Task: estimate the revPBE+D3(BJ) result for Zn2SSe (space group R3m) (remark: doubtful: it includes the strain energy of another functional's geometry).
Answer: formation enthalpy -0.77 eV/atom

Task: estimate the PBEsol result for Cu₇Ag₂Au₃ (space group P-4m2, no. 115).
Answer: formation enthalpy -0.01 eV/atom

Q: What does PBE give for Sn₅Si₃ (space group P-43m, no. 215)?
A: The formation enthalpy is 0.14 eV/atom.

Task: estimate the PET-MAD-S 1.6 (machine-learned potential) result for InGaS₃ (space group R-3, no. 148).
Answer: formation enthalpy -0.70 eV/atom

Task: estimate the PET-OMat-S (machine-learned potential) result for a 2D sheet of Ge₂C₃ (space group R3m, no. 160) (1-layer) (remark: doubtful: it includes the strain energy of another functional's geometry).
Answer: formation enthalpy 0.79 eV/atom

Task: estimate the LDA result for CrHf₂N₃ (space group P-3m1, no. 164) (remark: doubtful: it includes the strain energy of another functional's geometry).
Answer: formation enthalpy -1.67 eV/atom

Task: estimate the r²SCAN+SOC result for Pb₂Cs₂Cl₃Br₃ (space group Pmmm, no. 47) (remark: doubtful: it includes the strain energy of another functional's geometry).
Answer: formation enthalpy -1.62 eV/atom

Q: What does PET-OMat-S (machine-learned potential) give for Zr₄Hf (space group P-6m2, no. 187)?
A: The formation enthalpy is 0.00 eV/atom.

Q: What does PBEsol give for a 2D sheet of GaTiCl₆ (space group R3, no. 146) (1-layer) (remark: doubtful: it includes the strain energy of another functional's geometry)?
A: The formation enthalpy is -1.42 eV/atom.

Task: estimate the MACE-MPA-0 (machine-learned potential) result for Hf₂GeSi₃N₈ (space group Pm, no. 6).
Answer: formation enthalpy -0.97 eV/atom

Q: What does PBEsol give for Sn₄Cu (space group Ccce, no. 68)?
A: The formation enthalpy is -0.02 eV/atom.

Q: What does PET-OMat-S (machine-learned potential) give for a sheet of SnBiSbTe4 (space group R3m) (1 layer) (remark: doubtful: it includes the strain energy of another functional's geometry)?
A: The formation enthalpy is -0.21 eV/atom.